DFT results

rev-vdW-DF2 gives an ordered monolayer of the carboxylic acid C12H24O2 (R-COOH → RCOO* + ½ H2, R = undecyl) on bare Co(0001) (4.76 molecules per nm², 1 per cell) (remark: not checked against measurements; uncertain by about 0.2 μB) a coating-induced spin moment change of the ferromagnetic slab of 0.0 μB per molecule.